Simulation summary

Crystal, Symmetry, System, Functional, Volume that one added O atom takes up [Å³], Change of the cell's net moment with one O atom added [μB]
K2Ba10Si4O19, P4/m, interstitial O, r²SCAN, -3.6, 2